{"formula": "Cd4Se3Te", "sg": "P-4m2, tetragonal", "case": "chlorine incorporated on the selenium sublattice (Cl_Se) (site 2 of 2), 1 in 12", "xc": "DFT (r2SCAN)", "a [Å]": 4.446, "cell parameter along the c axis [Å]": 12.44, "average nearest-neighbor distance at the 4-coordinate dopant site [Å]": 2.822, "ΔV_atom/V_atom [%]": 1.288}
{"formula": "BiAu3Mg2", "sg": "P4/mmm, tetragonal", "xc": "DFT (r2SCAN)", "a [Å]": 3.333, "cell parameter along the c axis [Å]": 10.67, "calculated density [g cm⁻³]": 11.89, "mean distance to the closest neighbouring atom [Å]": 2.873, "shortest interatomic distance [Å]": 2.783}
{"formula": "wurtzite ZnO", "sg": "P63mc", "case": "Zr substituting for Zn, 1 in 18", "xc": "DFT (r2SCAN)", "a [Å]": 3.283, "cell parameter along the c axis [Å]": 5.273, "average nearest-neighbor distance at the 4-coordinate dopant site [Å]": 1.991, "ΔV_atom/V_atom [%]": 3.546}
{"formula": "L12 Ru3Nb", "case": "cobalt incorporated on the niobium sublattice (Co_Nb), 1 in 8", "xc": "DFT (r2SCAN)", "a [Å]": 3.857, "average nearest-neighbor distance at the 12-coordinate dopant site [Å]": 2.645, "ΔV_atom/V_atom [%]": -1.131}
{"formula": "InCu3Sr2Ge4", "sg": "P-4m2, tetragonal", "xc": "DFT (r2SCAN)", "a [Å]": 4.279, "cell parameter along the c axis [Å]": 10.78}
{"formula": "SnTe2", "sg": "P-3m1", "xc": "DFT-PBEsol", "a [Å]": 4.276, "cell parameter along the c axis [Å]": 5.713, "calculated density [g cm⁻³]": 6.862, "mean distance to the closest neighbouring atom [Å]": 3.030, "average distance from Sn to its 6 nearest neighbors [Å]": 3.030}
{"formula": "In2Al5Sb7", "sg": "P1", "xc": "DFT (r2SCAN)", "a [Å]": 7.691, "unit-cell edge length b [Å]": 7.683, "cell parameter along the c axis [Å]": 15.99}
{"formula": "GaAlN2", "sg": "P3m1, trigonal", "case": "tin incorporated on the gallium sublattice (Sn_Ga), 1 in 9", "xc": "DFT (r2SCAN)", "a [Å]": 3.167, "cell parameter along the c axis [Å]": 5.161, "average nearest-neighbor distance at the 4-coordinate dopant site [Å]": 2.115, "ΔV_atom/V_atom [%]": 2.721}